Formula  Symmetry  Functional  Remark  Pugh's ratio B/G  Longitudinal wave velocity [km/s]  Shear sound velocity [km/s]  Mean acoustic wave velocity [km/s]  Debye temperature T_D [K]  Lower limit of lattice thermal conductivity [W/m-K]
Mg6Pt  Cmcm, No. 63  r²SCAN  metallic, and in good metals electrons carry most of the heat  1.83  4.95  2.78  3.10  337  0.78
RbLaF4  Pnma  r²SCAN  -  2.31  4.35  2.28  2.55  296  0.76
O12Sc4Zr3  P-1, No. 2  r²SCAN  -  2.43  7.88  4.06  4.55  596  1.7
UNiGe  Pnma  r²SCAN  metallic, and in good metals electrons carry most of the heat  1.63  3.87  2.25  2.49  284  0.68
MgP4Si2Zn  I-4, No. 82  r²SCAN  -  1.84  7.26  4.08  4.54  498  1.2
Ca3Co3N5  P-1  r²SCAN  -  2.11  6.61  3.56  3.98  506  1.4
Co3O12P3Sr  Imma, No. 74  r2SCAN+U  -  2.03  6.92  3.77  4.21  550  1.5
BaHfO4Sr  I4mm, No. 107  r²SCAN  -  2.06  5.44  2.95  3.30  389  1.0
Sc7Te  Cmcm, No. 63  r²SCAN  metallic, and in good metals electrons carry most of the heat  1.62  5.46  3.17  3.52  361  0.78
Cu2F9K3Mg  P4/mmm, No. 123  r²SCAN  -  2.10  6.04  3.25  3.63  462  1.3
Ca3Sn4Y3  Amm2, No. 38  r²SCAN  metallic, and in good metals electrons carry most of the heat  1.46  4.54  2.72  3.00  289  0.58
Ni6Si5  P2_1/m, No. 11  r²SCAN  metallic, and in good metals electrons carry most of the heat  2.36  6.69  3.48  3.89  507  1.5
NiScSi2Ti  C2/m, No. 12  r²SCAN  metallic, and in good metals electrons carry most of the heat  1.72  7.47  4.28  4.75  576  1.5
HfCo4Ge6  I-42m  r²SCAN  metallic, and in good metals electrons carry most of the heat  2.44  5.20  2.68  3.00  365  0.98
Au2Ba3Sb4Zn2  P-3m1, No. 164  r2SCAN+rVV10  metallic, and in good metals electrons carry most of the heat  2.00  3.42  1.88  2.09  200  0.41
Ge2O12Y5  C2/m, No. 12  r²SCAN  metallic, and in good metals electrons carry most of the heat  2.23  7.06  3.74  4.18  533  1.5
CoGa2Zr2  C2/m, No. 12  r²SCAN  metallic, and in good metals electrons carry most of the heat  1.97  5.36  2.95  3.29  378  0.94
Ge2SbSe3  P2_1/m, No. 11  r2SCAN+rVV10  metallic, and in good metals electrons carry most of the heat  1.79  2.87  1.62  1.81  182  0.39
PtSY2  Cmcm, No. 63  r²SCAN  metallic, and in good metals electrons carry most of the heat  2.17  4.57  2.44  2.73  290  0.67
BaCuS3Ti  Cmcm, No. 63  r²SCAN  -  1.67  5.14  2.96  3.29  358  0.82
usovite (Al2Ba2CaF14Mg)  -  r²SCAN  -  2.08  5.29  2.87  3.20  406  1.1
Ag3Ni2Sc3  P-62m, No. 189  r²SCAN  metallic, and in good metals electrons carry most of the heat  2.79  4.60  2.26  2.54  292  0.76
Ba5BiGa5  P-6m2, No. 187  r²SCAN  metallic, and in good metals electrons carry most of the heat  1.46  3.19  1.91  2.11  199  0.39
Ge5La8Se  I-4, No. 82  r²SCAN  metallic, and in good metals electrons carry most of the heat  2.00  3.78  2.07  2.31  223  0.46
C7H10CoN2O11  P-1, No. 2  r2SCAN+U+rVV10  -  2.16  4.46  2.38  2.66  381  1.2
Pd3CuSb8  R-3  r²SCAN  metallic, and in good metals electrons carry most of the heat  2.51  4.08  2.08  2.33  244  0.57
Mg3NiAu4  P4/mmm  r²SCAN  metallic, and in good metals electrons carry most of the heat  3.59  3.56  1.61  1.81  212  0.58
CGe3Mo5  P6_3/mcm, No. 193  r²SCAN  metallic, and in good metals electrons carry most of the heat  2.30  6.18  3.24  3.62  448  1.2
In3ScY2  P4/mmm, No. 123  r²SCAN  metallic, and in good metals electrons carry most of the heat  2.50  3.96  2.02  2.27  230  0.52
Ta5W4Zn  P4/mmm, No. 123  r²SCAN  metallic, and in good metals electrons carry most of the heat  3.22  4.41  2.07  2.32  271  0.73
GaLi2Se4Tl  I-4, No. 82  r2SCAN+rVV10  -  2.37  3.37  1.75  1.96  200  0.45
Cs8In2O7  P2_1/c, No. 14  r2SCAN+rVV10  -  2.70  3.11  1.55  1.74  175  0.40